Within r²SCAN, Cl substituting for Rh at the Σ3 (112)[1-10] symmetric tilt grain boundary in CsCl-type RhAl (substituting on the most compressed Rh site, one solute atom per 0.87 nm²) (remark: not checked against measurements) is found to have a segregation energy from a substitutional site in bulk RhAl (negative if bound) of -0.65 eV.